Computed values

gudmundite (FeSbS), point defect Se_S, at the allowed chemical potentials that minimize its formation energy
functional: r2SCAN with HSE06 band edges
defect formation energy at the valence band maximum (q = 0): 0.15 eV

Sc2Ni(110) slab in No. 227, outermost layer half a plane of Ni, subsurface Sc3Ni2
functional: r²SCAN
E_vac − EF: 3.36 eV

α-Ge, point defect Cd_Ge, at the allowed chemical potentials that minimize its formation energy
functional: r2SCAN with HSE06 band edges
remark: further charges may be stable
defect formation enthalpy with the Fermi energy at midgap: 1.54 eV

Ca2V2O7(001) slab in No. 2, outermost layer O, subsurface O and CaO
functional: r²SCAN
outward relaxation of surface O atoms relative to the slab center: 0.07 Å

antiperovskite Ca3SnO(210) slab, outermost layer half a plane of CaSn, subsurface Ca2O, from the bulk band edges
functional: r²SCAN
ionization potential: 2.90 eV

TiCrAs(10-10) slab in No. 189, outermost layer Ti, subsurface As
functional: r²SCAN
outward relaxation of surface Ti atoms relative to the slab center: -0.22 Å

Ti3AlC2 MAX phase, Te in dilute solid solution
functional: r²SCAN
remark: it replaces Al
enthalpy of solution at saturation: -0.24 eV
volume change: 2.0 Å³ per solute atom

Sr3Cu2Sc2O5S2 in I4/mmm, (101) surface, ending in S over Cu, from the bulk band edges
functional: HSE
ionization potential: 4.10 eV

wurtzite MgTe, point defect I_Te
functional: r2SCAN+rVV10 with HSE06 band edges
remark: further charges may be stable
(+1/−1) CTL above the VBM: 3.25 eV
(+1/−1) CTL below the CBM: 0.12 eV

K2ThSeS2 in No. 12, point defect N_S
functional: r2SCAN+rVV10 with HSE06 band edges
remark: further charges may be stable
(+2/+1) CTL above the VBM: 0.62 eV
(+2/+1) CTL below the CBM: 3.04 eV
(+1/−1) CTL above the VBM: 1.20 eV
(+1/−1) CTL below the CBM: 2.47 eV

IrVSe4 in Cm
functional: r2SCAN+rVV10
monolayer thickness between outermost atomic centers: 3.38 Å
monolayer strain on release from the crystal: -0.5 %
repeat distance per layer in the bulk: 6.09 Å
shortest interatomic distance between layers: 3.61 Å

Ti8CN4 in No. 166
functional: r²SCAN
nearest-neighbour Ti–N distance: 2.07 Å
nearest-neighbour Ti–C distance: 2.12 Å